DFT results

rhombohedral Nb6Al7 intermetallic (space group R-3m, no. 166)
functional: r2SCAN
interband ε_2 at 0.5 eV: 66
interband ε_2 at 0.75 eV: 44
interband ε_2 at 1 eV: 41
interband ε_2 at 1.25 eV: 37
interband ε_2 at 1.5 eV: 31
interband ε_2 at 2 eV: 25

FeNiIrZn (space group I-4m2)
functional: r2SCAN
interband ε_2 at 3 eV: 16
interband ε_2 at 5 eV: 7.0

trigonal Ni2RhTe6 (nickel rhodium telluride) (space group P-31m, no. 162)
functional: r2SCAN+rVV10
interband ε_2 at 0.5 eV: 49
interband ε_2 at 0.75 eV: 38
interband ε_2 at 1 eV: 31
interband ε_2 at 1.25 eV: 32
interband ε_2 at 1.5 eV: 30
interband ε_2 at 2 eV: 23

orthorhombic Zr5In6 intermetallic (space group Immm, no. 71)
functional: r2SCAN
interband ε_2 at 3 eV: 14
interband ε_2 at 5 eV: 10